## ZrHfGeSiO8 [I-4, #82], biaxially strained by +1.6% in the (001) plane
HSE06@PBE results
computed E_g (direct): 6.015 eV

## Zr4LiNaO8 [F-43m, #216]
GGA-PBEsol results
remark: doubtful: it includes the strain energy of another functional's geometry
formation energy from the elements: -3.0 eV/atom